Computed values

With r2SCAN meta-GGA, we obtain for the Mn impurity in a Σ3 [11̄0](112) symmetric tilt boundary of FCC Cu (substituting for Cu, 3.19 solute atoms per nm²) a d_min(Mn-Cu) of 2.53 angstrom, a manganese solute charge by Bader partitioning of 0.72 e, a grain boundary expansion relative to the clean boundary, measured along the boundary normal of 0.06 angstrom and a local magnetic moment on the Mn solute of 3.95 μ_B.